Calculated properties

Crystal  Space group  Method  Result  expt.
Re6BeB2  P6222  DFT-r2SCAN  magnetic moment per atom 0.00 μ_B/atom  -
CaCu5-type LaCu5  #191  DFT-r2SCAN  volume 15.5 Å3/atom  -
Cs2ClF  #166  r²SCAN+rVV10  mass density 4.05 g/cc; E_hull (compound itself excluded from the hull) 43 meV atom⁻¹; energy of cohesion 3.53 eV per atom  -
Ba2HfTiS6  Cm  r²SCAN+rVV10  volume 24.1 Å3/atom  -
Mg2SnS4  #82  DFT-r2SCAN  mass density 2.83 g/cc; E_hull (compound itself excluded from the hull) 69 meV atom⁻¹; energy of cohesion 3.74 eV per atom  Mg2SnS4 (orthorhombic, Pnma): density = 3.237 g/cm³ (single crystal, calculated from X-ray cell)
K2Fe6O9  #5  r²SCAN+U  mass density 3.63 g/cc; E_hull (compound itself excluded from the hull) 130 meV atom⁻¹  -
Hf2N2S  P-3m1  DFT-HSE06  formation energy from the elements -1.86 eV per atom  -
CoNiP  P4/nmm  DFT-r2SCAN  formation energy from the elements -0.43 eV per atom  -